Calculated properties

With r2SCAN+rVV10, we obtain for a surface Si atom (bonded to 2 Co, and to 2 O of the adsorbate; 1.1 Å above the adsorbate-free surface's top heavy atom) beside reacted RuO4 (split into O3Ru (on Co and Si) and O (on Co and Si)) on bare CoSi2(111), ending in a Si-Co-Si trilayer (coverage 0.91 per nm²) (remark: other products may be lower) a shortest Si–Co bond length of 2.27 Å, a d_max(Si–Co) of 2.42 Å, a min. Si-O bond length (O in adsorbate) of 1.58 Å and a d_max(Si–O) to the adsorbate of 1.72 Å.